Computed values

Q: What does RPBE give for As at the Σ19 (116)[1-10] symmetric tilt grain boundary in bcc Mo (one solute atom per 0.61 nm²) (remark: only its sign in r2SCAN was checked against measurements)?
A: The free-surface minus interface segregation energy per solute atom (Rice-Wang, negative = embrittling), with the solute at its as-cleaved surface site is -1.28 eV.